Calculated properties

## diamond cubic elemental silicon, Tc substitutional, most stable geometry for each charge state
HSE06 results
ΔV_rel (q = +1, E_F = E_V): 3.0 Å3
V_rel (q = +1, E_F = CBM): 0.2 Å3
strain derivative of the defect formation energy, dE_f/dε, for biaxial tension in the (001) plane, q = +1, E_F at the VBM: -23 meV/%
strain sensitivity of the charged-state formation energy at the VBM, q = +1, uniaxial tensile stress along [110], signed per unit tensile strain: -11 meV/%

## CsCl-type ruthenium monoaluminide, Ga incorporated on the Al sublattice
PBEsol results
remark: not checked against measurements
relaxation volume ΔV_rel: 0.3 Å3
biaxial strain coefficient of the formation energy, (001) plane, tensile strain positive: -4 meV/%
strain derivative of the defect formation energy under uniaxial tension along [100]: -1 meV/%

## 4H-carborundum (P63mc), Ru interstitial defect, minimum-energy geometry along the jump path
HSE06 results
remark: a rival form or path lies close; not checked against measurements
ΔV_rel (q = +2, E_F = E_V): 10.9 Å3
V_rel (q = +2, E_F = CBM): 11.7 Å3

## disilicon dinitride oxide (Si2N2O) (Cmc21), As interstitial defect, minimum-energy geometry along the jump path
PBEsol results
remark: a rival form or path lies close; not checked against measurements
ΔV_rel (q = -1, E_F = E_V): 11.5 Å3
V_rel (q = -1, E_F = CBM): 1.2 Å3